Relaxed structures from a DFT study of the aqueous cleavage of the Si-H bond of Si(SiH3)3-H (a cluster model of silicon) by HF; 1 further explicit water

They can include metastable forms and fragments. Learned potentials proposed many of the starting structures.

The reactants' complex (1 F, 13 H, 1 O and 4 Si atoms, singlet), relaxed in B3LYP-D4 in a continuum of water:
19
pbc="F F F"
Si -1.123 1.571 1.579
Si 0.881 0.365 1.393
Si 0.445 -1.939 1.464
Si 1.959 0.906 -0.62
H 1.77 0.726 2.534
F -0.662 -0.424 -4.174
O -1.819 -0.714 -2.001
H -2.005 1.256 0.422
H -0.863 3.035 1.582
H -1.847 1.214 2.828
H -0.283 -2.312 2.705
H 1.707 -2.722 1.4
H -0.397 -2.32 0.297
H 3.239 0.159 -0.747
H 2.254 2.362 -0.686
H 1.088 0.549 -1.768
H -1.102 -0.531 -3.297
H -1.338 -1.307 -1.4
H -1.903 0.122 -1.513

The products' complex (1 F, 13 H, 1 O and 4 Si atoms, singlet), relaxed in B3LYP-D4 in a continuum of water:
19
pbc="F F F"
Si -1.857 0.284 -1.136
Si -0.364 -1.248 -0.156
Si -0.583 -1.43 2.182
Si 1.866 -0.983 -0.862
H 0.837 3.155 -1.538
F -0.821 -2.745 -0.739
O 0.437 1.227 0.827
H -1.131 1.259 -1.991
H -2.611 1.033 -0.098
H -2.839 -0.44 -1.991
H -1.293 -2.694 2.521
H -1.364 -0.293 2.734
H 0.749 -1.452 2.842
H 2.049 0.302 -1.585
H 2.235 -2.092 -1.784
H 2.799 -1.012 0.295
H 1.347 3.533 -1.117
H -0.183 1.696 1.407
H 0.726 1.9 0.189
